r2SCAN gives Hf3B2C2 in R-3m a mean atomic volume of 11.4 Å3/atom.

r2SCAN+D4 gives Mo3P2Te2 in R3m a B_0 of 65 GPa.